Relaxed structures from a DFT study of the reaction O-H* + O-ZrCl3* → (O)2ZrCl2* + HCl (later ligand exchange; following O-H* + ZrCl4 → O-ZrCl3* + HCl; the grafted Zr is bonded to one O and one OH of the surface) on α-cristobalite SiO2(101) with 4.9 single silanols per nm²

They can include metastable forms and reference structures, such as a clean host or a free molecule. Learned potentials proposed many of the starting structures, and made any amorphous part.

A slab (Cl2H14O64Si32Zr), relaxed in r2SCAN+rVV10 with the first 40 atoms held:
113
Lattice="12.8567 0 0 -2.0524 12.6918 0 0 0 25" pbc="T T F"
H 7.08 2.814 6
H 3.353 5.987 6
H -0.375 9.16 6
H 8.755 12.333 6
H 1.73 0.184 6.474
H 10.859 3.357 6.474
H 7.132 6.53 6.474
H 3.405 9.703 6.474
O 5.86 1.102 7.332
O 2.133 4.275 7.332
O 11.262 7.448 7.332
O 7.535 10.621 7.332
Si 6.589 2.542 7.355
Si 2.862 5.715 7.355
Si -0.866 8.888 7.355
Si 8.264 12.061 7.355
Si 2.254 0.295 7.843
O 9.267 0.518 7.774
Si 11.383 3.467 7.843
O 5.539 3.691 7.774
Si 7.656 6.64 7.843
O 1.812 6.864 7.774
Si 3.929 9.813 7.843
O 10.941 10.037 7.774
O 0 2.816 7.898
O 9.129 5.989 7.898
O 5.402 9.162 7.898
O 1.675 12.335 7.898
Si 5.232 0.017 8.345
O 2.383 1.84 8.29
Si 1.505 3.19 8.345
O 11.512 5.013 8.29
Si 10.634 6.363 8.345
O 7.785 8.186 8.29
Si 6.907 9.536 8.345
O 4.058 11.358 8.29
O 7.806 2.577 8.414
O 4.078 5.75 8.414
O 0.351 8.923 8.414
O 9.481 12.096 8.414
Si 9.102 1.72 8.847
O 10.409 2.671 8.865
Si 5.379 4.893 8.853
O 6.681 5.848 8.863
Si 1.65 8.067 8.859
O 2.954 9.019 8.863
Si 10.775 11.24 8.852
O -0.772 12.187 8.866
O 5.289 0.624 9.838
O 1.538 3.788 9.844
O 10.668 7.002 9.824
O 6.93 10.177 9.822
O 8.868 1.147 10.334
O 5.196 4.328 10.355
O 1.455 7.53 10.373
O 10.527 10.698 10.354
O 9.241 5.296 11.214
O 5.48 8.489 11.216
O 1.743 11.654 11.231
Si 4.611 0.364 11.272
O 0.068 2.125 11.265
Si 0.884 3.527 11.293
Si 10.005 6.724 11.263
Si 6.259 9.91 11.259
O 3.606 1.593 11.575
O -0.117 4.747 11.626
O 8.969 7.912 11.607
O 5.235 11.107 11.604
Si 9.369 1.326 11.86
Si 5.679 4.531 11.89
Si 1.918 7.712 11.918
Si 11.017 10.846 11.888
O 10.832 0.664 12.02
O -0.364 10.214 12.024
O 7.156 3.927 12.124
O 3.399 7.118 12.14
O 9.525 2.884 12.263
O 5.769 6.092 12.29
O 5.726 0.34 12.446
Si 12.35 1.086 12.368
O 2.039 3.504 12.429
Si 8.709 4.274 12.363
O 11.165 6.735 12.388
Si 4.948 7.48 12.375
O 2 9.269 12.361
O 7.422 9.911 12.382
Si 1.154 10.641 12.354
O -1.711 12.396 12.358
Si 3.401 2.692 12.749
O 8.317 0.57 12.819
O 4.637 3.726 12.828
Si -0.373 5.875 12.762
Si 8.726 9.034 12.752
O 10 10.03 12.842
Si 5.039 12.208 12.783
O 0.886 6.886 12.851
O 12.496 1.854 13.796
O 8.937 4.978 13.817
O 5.159 8.2 13.822
O 1.246 11.409 13.786
O 3.258 1.878 14.149
H 9.837 4.931 14.168
O -0.722 5.147 14.175
H 6.06 8.191 14.174
O 8.37 8.308 14.163
O 4.896 11.497 14.223
H -0.378 4.254 14.3
H 8.693 7.409 14.295
H 4.826 10.536 14.255
H -0.192 1.321 14.584
Zr 3.171 0.171 15.054
Cl 1.032 0.012 16.08
Cl 4.808 0.041 16.718

A slab (Cl2H14O64Si32Zr), relaxed in r2SCAN+rVV10 with the first 40 atoms held:
113
Lattice="12.8567 0 0 -2.0524 12.6918 0 0 0 25" pbc="T T F"
H 7.08 2.814 6
H 3.353 5.987 6
H -0.375 9.16 6
H 8.755 12.333 6
H 1.73 0.184 6.474
H 10.859 3.357 6.474
H 7.132 6.53 6.474
H 3.405 9.703 6.474
O 5.86 1.102 7.332
O 2.133 4.275 7.332
O 11.262 7.448 7.332
O 7.535 10.621 7.332
Si 6.589 2.542 7.355
Si 2.862 5.715 7.355
Si -0.866 8.888 7.355
Si 8.264 12.061 7.355
Si 2.254 0.295 7.843
O 9.267 0.518 7.774
Si 11.383 3.467 7.843
O 5.539 3.691 7.774
Si 7.656 6.64 7.843
O 1.812 6.864 7.774
Si 3.929 9.813 7.843
O 10.941 10.037 7.774
O 0 2.816 7.898
O 9.129 5.989 7.898
O 5.402 9.162 7.898
O 1.675 12.335 7.898
Si 5.232 0.017 8.345
O 2.383 1.84 8.29
Si 1.505 3.19 8.345
O 11.512 5.013 8.29
Si 10.634 6.363 8.345
O 7.785 8.186 8.29
Si 6.907 9.536 8.345
O 4.058 11.358 8.29
O 7.806 2.577 8.414
O 4.078 5.75 8.414
O 0.351 8.923 8.414
O 9.481 12.096 8.414
Si 1.647 8.061 8.847
Si 9.107 1.721 8.853
O 10.408 2.676 8.863
Si 5.378 4.893 8.854
O 6.68 5.849 8.862
O 2.949 9.02 8.865
Si 10.782 11.237 8.856
O -0.774 12.195 8.863
O 5.22 0.648 9.833
O 1.526 3.851 9.811
O 10.663 7.017 9.817
O 6.914 10.176 9.827
O 1.428 7.446 10.322
O 8.93 1.158 10.358
O 5.2 4.32 10.355
O 10.619 10.668 10.361
O 0.101 2.171 11.228
Si 0.852 3.606 11.248
O 9.188 5.375 11.224
Si 4.573 0.455 11.295
Si 9.984 6.785 11.256
O 5.439 8.561 11.276
Si 6.256 9.958 11.282
O 1.72 11.737 11.339
O 3.581 1.678 11.648
O -0.19 4.795 11.576
O 8.977 8.001 11.582
O 5.266 11.194 11.615
Si 1.923 7.653 11.846
Si 9.42 1.396 11.886
Si 5.68 4.563 11.885
Si 11.075 10.88 11.904
O 10.887 0.783 12.141
O 7.146 3.943 12.145
O 3.395 7.036 12.058
O 9.533 2.964 12.246
O 5.806 6.134 12.229
O 2.055 9.23 12.171
O -0.316 10.262 12.189
O -1.659 12.448 12.272
O 5.761 0.474 12.398
Si 12.438 1.145 12.378
O 2.015 3.664 12.366
Si 8.691 4.335 12.371
O 11.141 6.793 12.387
Si 4.915 7.476 12.368
O 7.423 9.965 12.398
Si 1.244 10.604 12.395
Si -0.405 5.911 12.734
O 8.366 0.63 12.847
Si 3.339 2.83 12.77
O 4.625 3.805 12.85
O 0.877 6.895 12.82
Si 8.744 9.101 12.753
O 10.009 10.108 12.842
Si 5.053 12.324 12.752
O -0.185 1.846 13.831
O 8.923 5.027 13.828
O 4.995 8.109 13.857
O 1.637 11.117 13.892
O -0.758 5.18 14.145
H 0.718 1.808 14.179
O 2.935 2.193 14.204
H 9.828 4.985 14.17
H 5.865 8.272 14.238
O 8.428 8.362 14.163
O 4.742 11.618 14.185
H -0.389 4.303 14.299
H 8.712 7.448 14.268
H 3.587 1.811 14.806
Zr 3.09 11.334 15.155
Cl 4.729 0.637 16.378
Cl 3.236 9.52 16.626

A slab (Cl2H14O64Si32Zr), relaxed in r2SCAN+rVV10 with the first 40 atoms held:
113
Lattice="12.8567 0 0 -2.0524 12.6918 0 0 0 25" pbc="T T F"
H 7.08 2.814 6
H 3.353 5.987 6
H -0.375 9.16 6
H 8.755 12.333 6
H 1.73 0.184 6.474
H 10.859 3.357 6.474
H 7.132 6.53 6.474
H 3.405 9.703 6.474
O 5.86 1.102 7.332
O 2.133 4.275 7.332
O 11.262 7.448 7.332
O 7.535 10.621 7.332
Si 6.589 2.542 7.355
Si 2.862 5.715 7.355
Si -0.866 8.888 7.355
Si 8.264 12.061 7.355
Si 2.254 0.295 7.843
O 9.267 0.518 7.774
Si 11.383 3.467 7.843
O 5.539 3.691 7.774
Si 7.656 6.64 7.843
O 1.812 6.864 7.774
Si 3.929 9.813 7.843
O 10.941 10.037 7.774
O 0 2.816 7.898
O 9.129 5.989 7.898
O 5.402 9.162 7.898
O 1.675 12.335 7.898
Si 5.232 0.017 8.345
O 2.383 1.84 8.29
Si 1.505 3.19 8.345
O 11.512 5.013 8.29
Si 10.634 6.363 8.345
O 7.785 8.186 8.29
Si 6.907 9.536 8.345
O 4.058 11.358 8.29
O 7.806 2.577 8.414
O 4.078 5.75 8.414
O 0.351 8.923 8.414
O 9.481 12.096 8.414
Si 9.102 1.719 8.848
Si 10.775 11.24 8.85
O 10.408 2.671 8.864
Si 5.377 4.893 8.852
O 6.681 5.845 8.865
Si 1.65 8.069 8.854
O 2.955 9.019 8.864
O -0.772 12.188 8.865
O 5.305 0.629 9.837
O 1.536 3.797 9.842
O 10.65 6.982 9.837
O 6.955 10.163 9.825
O 8.876 1.136 10.334
O 5.164 4.328 10.35
O 10.54 10.687 10.346
O 1.447 7.534 10.367
O 5.517 8.478 11.245
O 1.794 11.63 11.215
Si 4.639 0.351 11.272
O 0.083 2.121 11.263
Si 0.896 3.519 11.294
O 9.248 5.291 11.277
Si 10.013 6.718 11.296
Si 6.311 9.89 11.271
O 3.618 1.559 11.593
O 5.279 11.091 11.594
O -0.112 4.729 11.654
O 9 7.915 11.668
Si 9.4 1.308 11.854
Si 5.68 4.498 11.876
Si 1.961 7.709 11.894
Si 11.064 10.845 11.867
O 10.864 0.648 12.002
O 7.147 3.852 12.036
O -0.317 10.198 11.977
O 3.431 7.081 12.066
O 9.542 2.865 12.261
O 5.787 6.051 12.307
Si 1.192 10.624 12.336
O -1.654 12.396 12.319
Si 12.381 1.066 12.369
O 2.057 3.492 12.42
Si 8.678 4.231 12.369
O 11.196 6.702 12.404
Si 4.977 7.443 12.376
O 2.054 9.259 12.361
O 7.465 9.898 12.395
O 5.755 0.318 12.451
O 8.353 0.543 12.821
Si 3.408 2.671 12.756
O 4.65 3.696 12.831
Si -0.317 5.883 12.764
O 0.934 6.898 12.849
Si 8.79 9.059 12.807
O 10.067 10.047 12.844
Si 5.074 12.186 12.763
O 1.256 11.401 13.766
O 12.556 1.673 13.86
O 8.745 4.853 13.863
O 5.236 8.064 13.854
H 12.361 2.599 14.034
H 5.032 8.994 14.02
O 4.935 11.321 14.128
O 3.251 1.872 14.161
O -0.532 5.109 14.188
H 9.594 5.138 14.21
O 8.634 8.424 14.282
H 7.79 8.008 14.485
H 4.619 11.747 14.935
Zr 3.245 0.154 15.048
H -0.209 5.527 14.989
Cl 5.19 0.048 16.412
Cl -0.68 12.598 16.426

A slab (Cl2H14O64Si32Zr), relaxed in r2SCAN+rVV10 with the first 40 atoms held:
113
Lattice="12.8567 0 0 -2.0524 12.6918 0 0 0 25" pbc="T T F"
H 7.08 2.814 6
H 3.353 5.987 6
H -0.375 9.16 6
H 8.755 12.333 6
H 1.73 0.184 6.474
H 10.859 3.357 6.474
H 7.132 6.53 6.474
H 3.405 9.703 6.474
O 5.86 1.102 7.332
O 2.133 4.275 7.332
O 11.262 7.448 7.332
O 7.535 10.621 7.332
Si 6.589 2.542 7.355
Si 2.862 5.715 7.355
Si -0.866 8.888 7.355
Si 8.264 12.061 7.355
Si 2.254 0.294 7.843
O 9.266 0.518 7.774
Si 11.383 3.467 7.843
O 5.539 3.691 7.774
Si 7.656 6.64 7.843
O 1.812 6.864 7.774
Si 3.929 9.813 7.843
O 10.942 10.037 7.774
O 0 2.816 7.898
O 9.129 5.989 7.898
O 5.402 9.162 7.898
O 1.675 12.335 7.898
Si 5.232 0.017 8.345
O 2.383 1.84 8.29
Si 1.505 3.19 8.345
O 11.512 5.013 8.29
Si 10.634 6.363 8.345
O 7.785 8.186 8.29
Si 6.907 9.536 8.345
O 4.058 11.358 8.29
O 7.806 2.577 8.414
O 4.078 5.75 8.414
O 0.351 8.923 8.414
O 9.48 12.096 8.414
Si 9.103 1.719 8.848
Si 10.776 11.24 8.849
O 10.409 2.67 8.865
Si 5.378 4.894 8.854
O 6.681 5.847 8.865
Si 1.646 8.066 8.855
O 2.955 9.013 8.865
O -0.772 12.189 8.865
O 5.302 0.628 9.835
O 1.551 3.793 9.842
O 10.667 7.003 9.824
O 6.94 10.146 9.838
O 8.874 1.148 10.338
O 10.539 10.695 10.348
O 5.188 4.341 10.362
O 1.41 7.523 10.359
O 0.092 2.114 11.248
O 9.261 5.286 11.214
O 1.819 11.608 11.225
Si 4.647 0.34 11.274
Si 0.906 3.514 11.292
Si 10.021 6.717 11.27
O 5.5 8.48 11.276
Si 6.31 9.887 11.298
O 3.61 1.54 11.589
O -0.101 4.723 11.639
O 8.986 7.896 11.636
O 5.291 11.092 11.639
Si 9.394 1.322 11.859
Si 5.681 4.508 11.895
Si 1.916 7.673 11.89
Si 11.058 10.845 11.871
O 10.86 0.659 12.002
O 3.391 7.036 12.018
O -0.321 10.21 11.984
O 7.166 3.915 12.093
O 9.544 2.88 12.266
Si 1.199 10.604 12.34
O -1.666 12.397 12.339
O 5.769 0.342 12.439
Si 12.378 1.075 12.352
O 2.063 3.478 12.425
Si 8.716 4.264 12.355
O 5.748 6.058 12.358
O 11.192 6.718 12.384
Si 4.914 7.441 12.365
O 2.029 9.221 12.36
O 7.472 9.877 12.416
O 8.356 0.565 12.831
Si 3.413 2.65 12.754
O 4.66 3.672 12.831
Si -0.358 5.853 12.771
Si 8.796 9.021 12.795
O 10.049 10.046 12.835
Si 5.074 12.207 12.797
O 0.91 6.855 12.856
O 12.52 1.841 13.782
O 8.9 4.969 13.814
O 5.051 8.21 13.798
O 1.277 11.374 13.772
O 3.262 1.847 14.159
H 9.793 4.959 14.183
O -0.703 5.132 14.188
O 8.64 8.324 14.242
O 4.88 11.514 14.241
H -0.376 4.233 14.306
H 8.573 7.364 14.266
H 5.013 10.562 14.302
H -0.176 1.302 14.568
H 5.031 7.69 14.604
Zr 3.174 0.128 15.045
Cl -1.026 12.641 16.046
Cl 4.78 0.002 16.741

A slab (Cl2H14O64Si32Zr), relaxed in r2SCAN+rVV10 with the first 40 atoms held:
113
Lattice="12.8567 0 0 -2.0524 12.6918 0 0 0 25" pbc="T T F"
H 7.08 2.814 6
H 3.353 5.987 6
H -0.375 9.16 6
H 8.755 12.333 6
H 1.73 0.184 6.474
H 10.859 3.357 6.474
H 7.132 6.53 6.474
H 3.405 9.703 6.474
O 5.86 1.102 7.332
O 2.133 4.275 7.332
O 11.262 7.448 7.332
O 7.535 10.621 7.332
Si 6.589 2.542 7.355
Si 2.862 5.715 7.355
Si -0.866 8.888 7.355
Si 8.264 12.061 7.355
Si 2.254 0.295 7.843
O 9.267 0.518 7.774
Si 11.383 3.467 7.843
O 5.539 3.691 7.774
Si 7.656 6.64 7.843
O 1.812 6.864 7.774
Si 3.929 9.813 7.843
O 10.941 10.037 7.774
O 0 2.816 7.898
O 9.129 5.989 7.898
O 5.402 9.162 7.898
O 1.675 12.335 7.898
Si 5.232 0.017 8.345
O 2.383 1.84 8.29
Si 1.505 3.19 8.345
O 11.512 5.013 8.29
Si 10.634 6.363 8.345
O 7.785 8.186 8.29
Si 6.907 9.536 8.345
O 4.058 11.358 8.29
O 7.806 2.577 8.414
O 4.078 5.75 8.414
O 0.351 8.923 8.414
O 9.481 12.096 8.414
Si 9.102 1.719 8.846
O 10.409 2.67 8.864
Si 5.38 4.893 8.853
O 6.681 5.848 8.863
Si 1.65 8.067 8.859
O 2.955 9.019 8.864
Si 10.775 11.239 8.852
O -0.772 12.187 8.866
O 5.291 0.626 9.837
O 1.539 3.789 9.844
O 10.667 7.002 9.824
O 6.928 10.177 9.822
O 8.869 1.141 10.331
O 5.197 4.325 10.355
O 1.455 7.53 10.373
O 10.527 10.695 10.353
O 9.245 5.295 11.218
O 5.495 8.482 11.222
O 1.757 11.646 11.228
Si 4.618 0.36 11.273
O 0.076 2.123 11.267
Si 0.889 3.525 11.295
Si 10.009 6.723 11.265
Si 6.265 9.907 11.263
O 3.605 1.581 11.58
O -0.112 4.744 11.633
O 8.974 7.91 11.616
O 5.235 11.099 11.613
Si 9.378 1.321 11.854
Si 5.685 4.522 11.888
Si 1.925 7.709 11.916
Si 11.026 10.842 11.883
O 10.841 0.656 12.01
O -0.354 10.209 12.013
O 7.162 3.919 12.117
O 3.405 7.112 12.128
O 9.536 2.879 12.253
O 5.774 6.082 12.292
O 5.734 0.338 12.445
Si 12.356 1.08 12.365
O 2.047 3.503 12.428
Si 8.716 4.266 12.362
O 11.172 6.736 12.388
Si 4.955 7.47 12.376
O 2.009 9.265 12.364
O 7.433 9.917 12.38
Si 1.162 10.636 12.35
O -1.7 12.392 12.352
O 8.328 0.567 12.816
Si 3.405 2.685 12.751
O 4.645 3.714 12.826
Si -0.367 5.876 12.764
Si 8.734 9.039 12.756
O 10.012 10.029 12.843
Si 5.048 12.208 12.786
O 0.894 6.884 12.85
O 12.501 1.842 13.796
O 8.941 4.958 13.82
O 5.152 8.186 13.826
O 1.247 11.408 13.781
O 3.256 1.876 14.153
H 9.841 4.91 14.172
O -0.719 5.156 14.181
H 6.052 8.19 14.181
O 8.372 8.326 14.172
O 4.919 11.51 14.234
H -0.353 4.276 14.326
H 8.721 7.442 14.33
H 4.791 10.556 14.274
H -0.202 1.304 14.583
Zr 3.163 0.166 15.053
Cl -1.025 12.689 16.085
Cl 4.795 0.027 16.72
